Computed values

Task: estimate the PBEsol result for TiBi4 in C2/c.
Answer: cell length a 9.217 Å, b 13.41 Å and lattice parameter c 5.779 Å

Task: estimate the HSE06+D3(BJ) result for a 2D slab of In2Te5(II) (1-layer).
Answer: electron affinity 3.82 eV

Q: What does HSE06 give for the (001) facet of orthorhombic ruthenium aluminum phosphide Ru6Al5P in Immm, orthorhombic (18.8-Å-thick slab) (remark: doubtful: it includes the strain energy of another functional's geometry)?
A: The surface formation energy is 2.58 J m-2.

Task: estimate the r2SCAN result for the (100) facet of tetragonal intermetallic SrAuZn2Sn in I4mm, tetragonal (4.4-Å-thick slab).
Answer: average nearest-neighbour interatomic distance 2.706 Å, distance between the top and bottom atomic planes of the slab 3.530 Å and closest atom–atom distance 2.572 Å